a single Cu adatom on Cu(111) with 25% of the surface-layer atoms replaced by W was studied in transition-state theory on RPBE with PBEsol's prefactor (remark: not checked against measurements; the added element's arrangement is assumed; the prefactor is assumed, and may be tenfold off), where its adatom-surface atom exchange rate per path at 25 °C equals 370 s⁻¹, its adatom-surface atom exchange rate per path at 100 °C equals 33000 s⁻¹, its adatom-surface atom exchange rate per path at 250 °C equals 5.6e+06 s⁻¹ and its adatom-surface atom exchange rate per path at 400 °C equals 9.7e+07 s⁻¹.